Computed values

Compound & Symmetry & Method & Result \\
\hline
monoclinic AcSb$_{3}$S$_{6}$ & P2$_{1}$/m & r²SCAN+rVV10 & mean Bader charge (Ac) 2.05 e; mean Bader charge (Sb) 1.28 e; mean Bader charge (S) -0.98 e \\
orthorhombic V$_{4}$Mn$_{3}$Ir & Pmmm & r2SCAN & magnetisation 0.021 T; spin polarisation at Fermi level -21 % \\
hexagonal TaNiCu & P$\bar{6}$m2 & r2SCAN & interband ε2 (3 eV) 25; interband ε2 (5 eV) 8.0 \\
monoclinic Na$_{3}$Y(BO$_{3}$)$_{2}$ & P2$_{1}$/c & r2SCAN & calculated least direct gap 4.47 eV \\
triclinic C$_{7}$H$_{12}$N$_{6}$ & P$\bar{1}$ & r²SCAN+rVV10 & elastic constant (C44) 13.1 GPa; elastic constant (C55) 19.5 GPa; elastic constant (C66) 14.6 GPa; elastic constant (C14) 0.9 GPa; elastic constant (C15) 2.6 GPa; elastic constant (C16) -13.5 GPa \\
C10H10O3 & P-1 & r²SCAN+rVV10 & mean electron mass 3.90 m_e \\
La3Ga3Al2SnO14 & P321 & r2SCAN & gap slope with pressure 45.6 meV/GPa; calculated gap slope with log volume -6.28 eV; calculated least direct gap slope with log volume -5.50 eV; hydrostatic bulk modulus 138 GPa \\
orthorhombic Ca$_{3}$Pt$_{2}$As$_{3}$ & Cmcm & r2SCAN & nearest neighbours (Pt–As) 2.46 Å; nearest neighbours (Ca–Pt) 3.02 Å; nearest neighbours (Ca–As) 3.04 Å \\
cubic Ca$_{4}$As$_{2}$Te & Fd$\bar{3}$m & r²SCAN+rVV10 & shear modulus 8.9 GPa; Young's modulus 24.7 GPa; Poisson ratio 0.39; density 2.99 g/cm³; hydrostatic bulk modulus 36.1 GPa; universal anisotropy index 1.7 \\
triclinic C$_{14}$H$_{14}$N$_{4}$O$_{6}$ & P$\bar{1}$ & r²SCAN+rVV10 & electrons per atom (filled shells, C 2p) 2.4; band centre from the valence band top (filled shells, C 2p) -5.65 eV; electrons per atom (filled shells, H 1s) 0.6; band centre from the valence band top (filled shells, H 1s) -7.03 eV; electrons per atom (filled shells, O 2p) 4.7; band centre from the valence band top (filled shells, O 2p) -3.02 eV \\
hexagonal Nb$_{4}$AgGaC$_{2}$ & P$\bar{6}$m2 & r2SCAN & mean interband ε2 from 800 to 2500 nm 43 \\
orthorhombic Ag$_{2}$Te$_{3}$ & Immm & r²SCAN+rVV10 & permittivity at 633 nm (ε1) -7.2; permittivity at 633 nm (ε2) 2.9 \\